Computed values

r2SCAN+rVV10 gives BiMnRhSe4 (P21/c) a maximum local magnetic moment of 4.24 μB, a magnetic polarization J of 0.00 T and a ferromagnetic stabilization energy relative to the lowest competing magnetic order of -30 meV per magnetic atom. r2SCAN+U gives AlV(BO3)2 (R-3) a calculated smallest direct gap of 1.93 eV.